Relaxed structures from a DFT study of a free-standing (0001) film of 6 cation layers cut from hexagonal (P-3m1) La2O3; indexed on a 3.9 × 3.9 × 6.1 Å cell, 2×2 cell, bare, doped with 1 Al for La per 53 Å² cell

They can include metastable forms, forms that only their symmetry keeps from distorting, and reference structures, such as a clean host or a free molecule. Many lattices were held, and may come from another functional. Learned potentials proposed many of the starting structures, and made any amorphous part.

A film (1 Al, 23 La and 36 O atoms), relaxed in r2SCAN+rVV10:
60
Lattice="7.8549 0 0 3.9274 6.8025 0 0 0 31.1" pbc="T T F"
O 2.27 1.326 6.984
O 6.2 1.32 7.041
O 4.229 4.732 7.039
O 8.168 4.731 7.052
La 4.224 2.454 7.628
La 8.175 2.451 7.63
La 6.196 5.875 7.63
La 10.129 5.862 7.644
O 0.339 0.209 9.127
O 4.204 0.217 9.133
O 2.277 3.555 9.132
O 6.192 3.592 9.158
La 2.272 1.327 10.64
La 6.196 1.335 10.612
La 4.241 4.722 10.612
La 8.156 4.724 10.605
O 10.126 5.861 11.236
O 4.232 2.458 11.294
O 8.164 2.459 11.284
O 6.199 5.863 11.285
O 6.198 1.331 13.041
O 4.239 4.726 13.041
O 8.159 4.726 13.028
O 2.27 1.326 13.127
La 4.256 2.472 13.72
La 8.141 2.477 13.716
La 6.203 5.834 13.716
La 10.123 5.859 13.71
O 0.252 0.162 15.224
O 4.287 0.151 15.212
O 6.206 3.599 15.175
O 2.262 3.661 15.212
La 2.263 1.323 16.57
La 6.202 1.313 16.73
La 4.224 4.739 16.73
La 8.172 4.735 16.75
O 4.212 2.448 17.291
O 8.182 2.449 17.317
O 6.198 5.885 17.317
O 10.127 5.863 17.484
O 2.281 1.333 18.972
O 6.181 1.443 19.172
O 4.326 4.656 19.172
O 8.071 4.676 19.214
La 4.141 2.407 19.719
La 8.256 2.397 19.768
La 6.19 5.975 19.768
La 10.138 5.869 19.923
O 0.338 0.211 20.818
O 4.199 0.227 21.053
O 2.283 3.548 21.053
Al 0.278 0.178 22.573
O 10.53 6.097 22.949
O 8.018 1.967 22.982
O 5.698 5.988 22.984
La 4.285 0.131 23.223
La 2.241 3.671 23.223
La 6.352 3.685 23.497
O 4.341 2.523 23.667
O 8.178 4.738 24.116

A film (1 Al, 23 La and 36 O atoms), relaxed in r2SCAN+rVV10:
60
Lattice="7.8549 0 0 3.9274 6.8025 0 0 0 30.3" pbc="T T F"
O 1.958 1.125 7.023
O 3.917 4.519 7.027
O 7.854 4.52 7.025
O 5.885 1.12 7.079
La 3.912 2.259 7.646
La 7.861 2.26 7.646
La 9.814 5.643 7.647
La 5.886 5.655 7.631
O 1.957 3.386 9.125
O 5.887 3.419 9.156
O 3.95 6.775 9.154
O 7.822 6.775 9.154
La 1.958 1.109 10.632
La 5.886 1.121 10.613
La 3.933 4.527 10.632
La 7.839 4.527 10.632
O 3.921 2.255 11.274
O 7.852 2.255 11.275
O 5.886 5.655 11.318
O 9.814 5.653 11.273
O 5.886 1.12 13.028
O 1.959 1.112 13.082
O 3.93 4.526 13.081
O 7.843 4.526 13.082
La 3.931 2.249 13.717
La 7.842 2.249 13.717
La 9.814 5.664 13.716
La 5.887 5.655 13.75
O 3.974 0.016 15.216
O 7.799 0.016 15.216
O 5.887 3.329 15.215
O 1.959 3.388 15.22
La 5.886 1.12 16.686
La 1.959 1.152 16.717
La 3.895 4.506 16.717
La 7.878 4.506 16.717
O 5.886 5.654 17.188
O 3.855 2.293 17.412
O 7.918 2.293 17.412
O 9.814 5.577 17.413
O 5.886 1.12 18.961
Al 5.886 5.654 19.031
O 1.959 0.639 19.227
O 4.339 4.762 19.228
O 7.434 4.761 19.228
La 4.003 2.207 19.869
La 7.769 2.207 19.869
La 9.814 5.749 19.869
O 1.959 3.387 20.917
O 4.279 0.193 21.293
O 7.493 0.193 21.293
O 5.886 2.976 21.294
La 1.958 1.107 22.591
La 3.935 4.529 22.59
La 7.837 4.529 22.59
La 5.886 1.121 22.886
O 5.887 5.655 23.192
O 3.782 2.336 23.277
O 7.991 2.336 23.277
O 9.814 5.492 23.275

A film (1 Al, 23 La and 36 O atoms), relaxed in r2SCAN+rVV10:
60
Lattice="7.8549 0 0 3.9274 6.8025 0 0 0 30.9" pbc="T T F"
O 5.844 1.111 7.007
O 3.874 4.523 7.008
O 1.89 1.103 7.079
O 7.788 4.508 7.197
La 7.78 2.208 7.689
La 3.881 2.251 7.651
La 5.793 5.649 7.689
La 9.793 5.665 7.664
O 11.683 6.757 9.109
O 3.91 0.058 9.209
O 5.747 3.329 9.175
O 1.995 3.373 9.21
La 7.808 4.519 10.582
La 1.943 1.133 10.662
La 5.806 1.117 10.689
La 3.861 4.487 10.688
O 7.8 2.233 11.257
O 5.825 5.655 11.256
O 9.772 5.653 11.323
O 3.879 2.25 11.389
O 7.795 4.511 12.93
O 1.935 1.129 13.126
O 5.811 1.119 13.219
O 3.865 4.49 13.218
La 7.813 2.299 13.729
La 5.889 5.633 13.729
La 3.855 2.237 13.847
La 9.689 5.605 13.757
O 9.483 3.476 15.221
O 7.742 6.492 15.221
O 6.117 3.543 15.305
O 0.07 0.052 15.355
O 3.878 2.251 16.507
La 1.904 1.111 16.702
La 5.896 1.132 16.69
La 3.919 4.558 16.69
La 7.8 4.515 16.806
O 9.823 5.683 17.413
O 7.891 2.156 17.624
O 5.803 5.773 17.624
O 5.468 1.372 19.006
O 3.912 4.068 19.006
O 7.738 4.479 19.41
Al 4.205 2.44 19.74
La 9.779 5.658 19.837
O 2.64 1.537 19.93
La 7.586 2.226 19.96
La 5.711 5.474 19.961
O 11.682 6.756 20.83
O 5.32 3.083 21.053
O 10.013 4.001 21.642
O 8.46 6.689 21.641
La 2.291 1.336 22.283
O 7.952 2.355 22.682
O 6.005 5.728 22.683
La 5.923 1.178 22.955
La 3.97 4.56 22.956
La 8.218 4.758 22.963
O 3.954 2.296 23.585
O 10.081 5.833 23.893

A film (1 Al, 23 La and 36 O atoms), relaxed in r2SCAN+rVV10:
60
Lattice="7.8549 0 0 3.9274 6.8025 0 0 0 30.6" pbc="T T F"
O 5.89 1.136 6.984
O 1.962 1.118 7.204
O 3.942 4.547 7.203
O 7.838 4.547 7.203
La 3.968 2.246 7.716
La 7.812 2.247 7.716
La 9.818 5.719 7.715
La 5.89 5.671 7.841
O 4.038 0.068 9.211
O 7.741 0.065 9.211
O 5.892 3.275 9.21
O 9.818 3.405 9.361
La 5.89 1.136 10.726
La 1.964 1.198 10.733
La 3.872 4.508 10.733
La 7.906 4.506 10.733
O 5.89 5.671 11.22
O 3.945 2.261 11.433
O 7.837 2.259 11.433
O 9.816 5.692 11.434
O 1.964 1.242 13.161
O 3.834 4.486 13.161
O 7.944 4.484 13.161
O 5.89 1.137 13.254
La 5.89 5.672 13.721
La 3.953 2.256 13.869
La 7.828 2.254 13.868
La 9.816 5.702 13.869
O 5.889 3.753 15.249
O 4.228 6.633 15.248
O 7.552 6.631 15.248
O 9.817 3.404 15.571
La 1.962 1.058 16.689
La 3.995 4.578 16.689
La 7.784 4.577 16.689
O 4.342 2.03 17.413
O 7.436 2.031 17.414
O 9.817 6.154 17.413
O 5.89 5.672 17.542
Al 5.889 1.138 17.605
O 1.962 1.221 19.117
O 3.853 4.496 19.116
O 7.926 4.496 19.117
O 5.889 1.138 19.478
La 5.889 5.672 19.849
La 3.871 2.303 19.861
La 7.908 2.303 19.861
La 9.817 5.609 19.86
O 9.817 3.405 21.274
O 5.889 3.57 21.357
O 4.068 6.723 21.357
O 7.71 6.724 21.357
La 5.888 1.137 22.728
La 1.961 1.088 22.869
La 3.968 4.564 22.869
La 7.809 4.564 22.868
O 3.955 2.254 23.368
O 7.824 2.254 23.368
O 9.816 5.706 23.369
O 5.889 5.673 23.616
